{"formula": "ZnCoSi2O6", "sg": "C2/c", "xc": "r²SCAN+U", "mean local plus induced spin moment per Co atom [μB]": 3}
{"formula": "ScMnN₂", "sg": "C2/m", "xc": "r2SCAN", "mean local plus induced spin moment per Mn atom [μB]": 3.81}